First-principles data

[rVV10] CrAg₅ in Cmmm, orthorhombic (remark: doubtful: it includes the strain energy of another functional's geometry): ΔH_f = 0.2 eV/atom
[MACE-MPA-0 (machine-learned potential)] Ir₂Co₃Rh in Pmm2, orthorhombic: ΔH_f = 0.1 eV/atom
[optB88-vdW] CuAlF₅ in Immm, orthorhombic (remark: doubtful: it includes the strain energy of another functional's geometry): ΔH_f = -2.8 eV/atom
[DFT (PBEsol)] CuV₂O₆ (copper metavanadate) in P-1, triclinic: ΔH_f = -2.0 eV/atom
[DFT-LDA] Sc4PtAg2Ga in R-3m (remark: doubtful: it includes the strain energy of another functional's geometry): ΔH_f = -0.6 eV/atom
[DFT (PBEsol)] Hf₂NbAl in Cmcm, orthorhombic: ΔH_f = -0.2 eV/atom
[r2SCAN+SOC] NaBe₄As₃ in P4/mmm, tetragonal (remark: doubtful: it includes the strain energy of another functional's geometry): ΔH_f = -0.3 eV/atom
[rVV10] C₁₈H₁₆O₂ in P2₁/c, monoclinic (remark: doubtful: the cell isn't fully relaxed): ΔH_f = -0.2 eV/atom
[r2SCAN+rVV10] CuTaF₆ in C2/m, monoclinic: ΔH_f = -2.9 eV/atom
[r2SCAN meta-GGA] Au₃NbSe₃Te in R3m, rhombohedral: ΔH_f = -0.4 eV/atom
[r2SCAN meta-GGA] HgCrF₆ in R-3, rhombohedral: ΔH_f = -2.3 eV/atom
[r2SCAN meta-GGA] Zr3TiO in Pm-3m: ΔH_f = -1.2 eV/atom
[DFT-LDA] Sc₄AuAg₂Cd in R-3m, rhombohedral (remark: doubtful: it includes the strain energy of another functional's geometry): ΔH_f = -0.4 eV/atom
[SevenNet-0 (machine-learned potential)] HfNiGa₂ in Cmcm, orthorhombic: ΔH_f = -0.5 eV/atom
[HSE06+D3(BJ)] CBr₃F (tribromofluoromethane) in Pnma, orthorhombic (remark: doubtful: it includes the strain energy of another functional's geometry): ΔH_f = -0.5 eV/atom
[r2SCAN meta-GGA] Sc₃NbMn₄ in Pmmm, orthorhombic (remark: doubtful: it includes the strain energy of another functional's geometry): ΔH_f = 0.1 eV/atom